First-principles data

We ran TASK on Lu₃ScGe₄ (Cm) and found that its density of states within about 0.2 eV of the Fermi energy is 0.371 states/eV per atom.